Computed values

BaTe2O6 [Cmcm], at 300 K | r²SCAN | median vg (heat carriers, highest-κ direction): 1.7 km/s | median lifetime of phonons carrying heat along the best-conducting direction: 1.4 ps
stibioclaudetite (SbAsO3), 300 K | r2SCAN+rVV10 | median vg (heat carriers, highest-κ direction): 1.5 km/s | median lifetime of phonons carrying heat along the best-conducting direction: 9.0 ps
TiOCl [Pmmn], 600 K | r2SCAN+U+rVV10 | median vg (heat carriers, highest-κ direction): 3.3 km/s | median lifetime of phonons carrying heat along the best-conducting direction: 1.5 ps
CaBi2O6 [P-31m], at 300 K | r²SCAN | median heat-carrier speed in the least thermally conductive direction: 1.3 km/s | median lifetime of the phonons responsible for heat conduction along the hardest heat-flow direction: 14 ps
Mo2TeSe3 [P3m1], at 300 K | r2SCAN+rVV10 | median heat-carrier speed in the least thermally conductive direction: 1.4 km/s | median lifetime of the phonons responsible for heat conduction along the hardest heat-flow direction: 110 ps
CaPdTeO6 [P-31c], 300 K | r²SCAN | median heat-carrier speed in the least thermally conductive direction: 1.6 km/s | median lifetime of the phonons responsible for heat conduction along the hardest heat-flow direction: 15 ps
BaSrMnS3 [Pnma], 300 K | r2SCAN+rVV10 | median heat-carrier speed in the least thermally conductive direction: 1.7 km/s | median lifetime of the phonons responsible for heat conduction along the hardest heat-flow direction: 7.4 ps
Ag2CuF6 [P21/c], at 300 K | r²SCAN | median vg (heat carriers, highest-κ direction): 1.5 km/s | median lifetime of phonons carrying heat along the best-conducting direction: 2.9 ps
K2Pd2USe4 [C2/m], at 300 K | r2SCAN+rVV10 | median vg (heat carriers, highest-κ direction): 1.3 km/s | median lifetime of phonons carrying heat along the best-conducting direction: 9.1 ps
BiInSe2 [R3m], 300 K | r2SCAN+rVV10 | median heat-carrier speed in the least thermally conductive direction: 0.83 km/s | median lifetime of the phonons responsible for heat conduction along the hardest heat-flow direction: 15 ps
Ba2CaGa2As4 [C2/m], 600 K | r2SCAN+rVV10 | median heat-carrier speed in the least thermally conductive direction: 1.4 km/s | median lifetime of the phonons responsible for heat conduction along the hardest heat-flow direction: 6.5 ps
KV5S8 [Cm], 600 K | r²SCAN | median vg (heat carriers, highest-κ direction): 2.2 km/s | median lifetime of phonons carrying heat along the best-conducting direction: 2.7 ps